SrInBF6 (space group P1)
functional: r2SCAN and r2SCAN+rVV10
static dielectric constant κ: 6.7

Dy3SbO3 (space group C2/m)
functional: DFT-r2SCAN
static dielectric constant κ: 24.5

AgCrSe2 (space group R3m)
functional: r2SCAN and PBEsol+U
static dielectric constant κ: 19.0

Ca2P2O7·2H2O (space group P-1)
functional: DFT-r2SCAN
static dielectric constant κ: 6.3

rubidium platinum telluride (Rb2PtTe2) (space group Immm)
functional: r2SCAN and r2SCAN+rVV10
static dielectric constant κ: 8.9

IO3 (space group P-1)
functional: r2SCAN and r2SCAN+rVV10
static dielectric constant κ: 20.6

calcium phosphide (CaP) (space group P-6m2)
functional: DFT-r2SCAN
static dielectric constant κ: 12.4

barium bismuth aluminum telluride (Ba2BiAlTe5) (space group Cmc21)
functional: r2SCAN and r2SCAN+rVV10
static dielectric constant κ: 21.7

RuSiP3O11 (space group R-3c)
functional: r2SCAN and HSE06
static dielectric constant κ: 5.4

KPO2NH (space group R-3)
functional: DFT-r2SCAN
static dielectric constant κ: 5.7

yttrium hafnium oxide (Y2HfO5) (space group C2/c)
functional: DFT-r2SCAN
static dielectric constant κ: 18.2

lithium gold iodide (LiAuI4) (space group P21/c)
functional: r2SCAN and r2SCAN+rVV10
static dielectric constant κ: 11.6

1T-Gd2CCl2
functional: r2SCAN+rVV10 and HSE06
static dielectric constant κ: 38.4

Zn2Sr2Sb2O (space group P63/mmc)
functional: DFT-r2SCAN
static dielectric constant κ: 17.5

barium magnesium antimonide (Ba2MgSb2) (space group Cmc21)
functional: r2SCAN and r2SCAN+rVV10
static dielectric constant κ: 14.8

double perovskite RuHoBa2O6
functional: r2SCAN and HSE06
static dielectric constant κ: 25.2

ordered MgTe0.25Se0.75 (space group R3m)
functional: r2SCAN and r2SCAN+rVV10
static dielectric constant κ: 6.9

BaAsF5 (space group P-1)
functional: DFT-r2SCAN
static dielectric constant κ: 10.9

InSb3F18 (space group P-3c1)
functional: r2SCAN and r2SCAN+rVV10
static dielectric constant κ: 5.1

CuEr2B4O10 (space group P21/c)
functional: r2SCAN and HSE06
static dielectric constant κ: 9.9

helvine (Mn4Be3Si3O12S)
functional: r2SCAN+U and HSE06
static dielectric constant κ: 6.6

CuAlSeS (space group I212121)
functional: DFT-r2SCAN
static dielectric constant κ: 8.4

V2AgLiO4F4 (space group P2/c)
functional: DFT-r2SCAN
static dielectric constant κ: 12.0

Na2Tm2B2TeO10 (space group P21/c)
functional: DFT-r2SCAN
static dielectric constant κ: 9.5

barium silver sulfide (BaAg2S2) (space group P-3m1)
functional: DFT-r2SCAN
static dielectric constant κ: 15.0

magnesium zinc nitride (Mg8ZnN6) (space group P63/mcm)
functional: DFT-r2SCAN
remark: has imaginary modes
static dielectric constant κ: 13.6

cubic Y2O3 (space group Ia-3)
functional: DFT-r2SCAN
static dielectric constant κ: 12.8
measured: static permittivity 15 (cubic)

indium aluminum iridium oxide (InAlIrO6) (space group P-31c)
functional: r2SCAN and HSE06
static dielectric constant κ: 17.5

ordered CuIn0.5Al0.5SeS (space group C2)
functional: DFT-r2SCAN
static dielectric constant κ: 10.2

PrB2O4Cl (space group P-1)
functional: DFT-r2SCAN
static dielectric constant κ: 9.3

Cs2NaSmCl6 (space group Fm-3m)
functional: r2SCAN and r2SCAN+rVV10
remark: has imaginary modes
static dielectric constant κ: 8.2

chalcopyrite InLiTe2 (space group I-42d)
functional: r2SCAN and r2SCAN+rVV10
static dielectric constant κ: 9.0
measured: static permittivity 7.9 (tetragonal)